Computed values

Task: estimate the PBE+D3(BJ) result for monoclinic Ga$_6$Se$_5$S (Cm).
Answer: mean bond length between the Ga site and its 4 nearest neighbours 2.460 Å

Task: estimate the DFT (r2SCAN) result for monoclinic Ga$_6$PAs$_5$ (Cm).
Answer: mean bond length between the Ga site and its 4 nearest neighbours 2.438 Å